hexagonal TaSi<sub>2</sub>(0001)/cubic CdSe(110) interface / r²SCAN+rVV10 (remark: this method failed a lab check: work of separation) / ideal work of separation (W<sub>sep</sub>): 1.23 J/m2
wurtzite-derived Zn<sub>2</sub>PN<sub>3</sub>(100)/orthorhombic LaGaO<sub>3</sub>(110) interface / r²SCAN+rVV10 / ideal work of separation (W<sub>sep</sub>): 1.52 J/m2 / minimum atom–atom distance between film and substrate: 1.98 Å / interfacial dipole: 1.37 eV
cubic Nb<sub>3</sub>Ge(110)/face-centered cubic Au(110) interface / r²SCAN+rVV10 / ideal work of separation (W<sub>sep</sub>): 4.25 J/m2 / minimum atom–atom distance between film and substrate: 2.71 Å / work function difference (film minus the substrate): -1.32 eV
cubic YMg(110)/monoclinic Bi<sub>2</sub>In<sub>4</sub>S<sub>9</sub>(100) interface / r²SCAN+rVV10 (remark: this method failed a lab check: work of separation) / ideal work of separation (W<sub>sep</sub>): 2.50 J/m2